substitutional F on the N site at the 180° domain wall lying in the (21$\bar{3}$0) plane of wurtzite GaN, stepped IDB* (a kink each 2½ cells), propagating through movement of those kinks, net defect charge +2, one defect in each 87 Å² of wall | r2SCAN on r2SCAN+rVV10 geometries (remark: not checked against measurements; uncorrected for its images' field, which can attract the wall) | E$_{a}$ for the wall step through the defect, easier direction: 0.717 eV | barrier to the wall stepping through the defect in the less favourable direction: 0.724 eV | E$_{a}$ for domain-wall motion past the defect (overall, easy direction): 1.482 eV | overall energy barrier for the domain wall to pass the defect, harder direction: 1.576 eV
Sc_Hf at the 180° domain wall on (010) in polar orthorhombic Hf$_{0.5}$Zr$_{0.5}$O$_{2}$ (space group Pca2_1), tetragonal pattern preserved, polar layers aligned, layered cation ordering alternating along c, charge state -1, defect at (0, 0, 0) in the nonpolar parent cell, one defect per 53 Å² of wall area, wall motion with O remaining inside its cation tetrahedron | LDA on r2SCAN+rVV10 geometries (remark: not checked against measurements; uncorrected for its images' field, which can attract the wall; may be far too low, as this method favours a form midway through the step) | E$_{a}$ for the wall step through the defect, easier direction: 0.033 eV | barrier to the wall stepping through the defect in the less favourable direction: 0.168 eV
wurtzite AlN with Si on an Al site and C on an N site, paired, at the 180° domain wall on (11$\bar{2}$0), armchair-type inversion boundary, defect complex of charge 0 at fractional coordinates (0.333, 0.667, 0) and (0.333, 0.667, -0.5) of the nonpolar parent phase, one per 107 Å² of wall, flat-wall motion imposed | r2SCAN+rVV10 (remark: not checked against measurements) | E$_{a}$ for the wall step through the defect, easier direction: 1.360 eV | barrier to the wall stepping through the defect in the less favourable direction: 2.085 eV | E$_{a}$ for domain-wall motion past the defect (overall, easy direction): 2.083 eV | overall energy barrier for the domain wall to pass the defect, harder direction: 2.840 eV | domain-wall motion barrier without the defect, for the same wall area: 2.042 eV
Zr_Hf at the 180° domain wall on (010) in polar orthorhombic HfO$_{2}$ (space group Pca2_1), tetragonal pattern kept, polar layers in register, -2% biaxial strain across the polar axis, charge 0, defect at (0, 0, 0) of the non-polar parent cell, one defect per 52 Å² of wall, wall moving with O staying in its cation tetrahedron | r2SCAN+rVV10 (remark: not checked against measurements) | E$_{a}$ for the wall step through the defect, easier direction: 0.117 eV | barrier to the wall stepping through the defect in the less favourable direction: 0.165 eV | E$_{a}$ for domain-wall motion past the defect (overall, easy direction): 0.203 eV | overall energy barrier for the domain wall to pass the defect, harder direction: 0.209 eV | domain-wall motion barrier without the defect, for the same wall area: 0.163 eV
substitutional Ti on the Ga site at the 180° domain wall lying in the (21$\bar{3}$0) plane of wurtzite GaN, stepped IDB* (a kink each 2½ cells), propagating through movement of those kinks, net defect charge +1, one defect in each 87 Å² of wall | HSE06 on r2SCAN+rVV10 geometries (remark: not checked against measurements; uncorrected for its images' field, which can attract the wall) | E$_{a}$ for the wall step through the defect, easier direction: 0.888 eV | barrier to the wall stepping through the defect in the less favourable direction: 0.889 eV | E$_{a}$ for domain-wall motion past the defect (overall, easy direction): 1.317 eV | overall energy barrier for the domain wall to pass the defect, harder direction: 1.318 eV